First-principles data

With WC, we obtain for a (110)-oriented surface of MoTi (space group Pm-3m, cubic) (6.6 Å film) a density of states within about 0.2 eV of the Fermi energy of 1.313 states/eV per atom.